First-principles data

| Crystal | Symmetry | Functional | Remark | Result |
|---|---|---|---|---|
| Ag1 As1 F6 Se3 | C2/m, No. 12 | r²SCAN+rVV10 | elastically unstable | stiffness matrix element C44 15.2 GPa; stiffness matrix element C55 12.1 GPa; stiffness matrix element C66 -0.9 GPa; stiffness matrix element C15 -0.8 GPa; stiffness matrix element C25 2.3 GPa; stiffness matrix element C35 -2.1 GPa |
| Ba1 S2 Sn1 | Pm, No. 6 | r²SCAN+rVV10 | - | stiffness matrix element C11 63.5 GPa; stiffness matrix element C12 37.4 GPa; stiffness matrix element C13 22.5 GPa; stiffness matrix element C22 72.7 GPa; stiffness matrix element C23 30.7 GPa; stiffness matrix element C33 79.1 GPa |
| La1 N3 V1 | P1, No. 1 | DFT-r2SCAN | - | stiffness matrix element C11 171 GPa; stiffness matrix element C12 97.7 GPa; stiffness matrix element C13 92.2 GPa; stiffness matrix element C22 156 GPa; stiffness matrix element C23 68.8 GPa; stiffness matrix element C33 155 GPa |
| Fe1 Y4 Zn1 | C2/c, No. 15 | DFT-r2SCAN | - | stiffness matrix element C46 0.8 GPa |